Compound	Space group	Method	Formation energy [eV/atom]
ThNi2Si2	I4/mmm	r2SCAN	-0.86
RbPbSnTe2Cl	Pmn21	HSE06	-0.92
MgNbF6	R-3	r2SCAN	-3.47
DyNiOsSi2	P4/nmm	r2SCAN	-0.81